First-principles data

IrAl (CsCl prototype), Σ5 (310)[001] symmetric tilt GB, Sn on Al site, solute coverage of one atom per 0.85 nm² by RPBE (remark: not checked against measurements) => solute binding energy at the most stable site relative to a substitutional site in bulk IrAl, negative if bound -1.82 eV
P-for-Ir substitution at the CSL interface of IrAl(110) and WC-type TaN(0001) (Ta-terminated), one solute per 1.14 nm² of interface, lattice-matched at 9:16 surface cells with a 5.9° twist, mismatch strain of -0.4% and -4.2% taken up by TaN by PBEsol (remark: not checked against measurements; an idealized interface, with no sites tried inside the TaN) => solute binding energy at the most stable site relative to a substitutional site in bulk IrAl, negative if bound -1.94 eV